Task: estimate the r²SCAN result for δ-LiAlO2.
Answer: formation enthalpy -2.94 eV per atom
In experiments on LiAlO2 (phase not stated), the formation enthalpy is -1190 kJ/mol (298 K).

Q: What does r²SCAN give for monoclinic SrPb3Dy2Ta2O12 (No. 4)?
A: The formation enthalpy is -2.83 eV per atom.